First-principles data

DFT (PBEsol) predicts that an NbOI2-type monolayer of TaOFCl (Cl and F on alternate bridges, with the metals paired across Cl) (relaxed from a polar start) (remark: not checked against measurements; it has no polar well) has a lattice constant along the metal-oxygen chain axis of 3.835 Å, a halogen-bridged-axis lattice constant of 6.200 Å, a thickness t between the top and bottom planes of atoms of 3.86 Å and a metal dimerisation, long minus short metal-metal distance across the halogen bridges of 0.426 Å.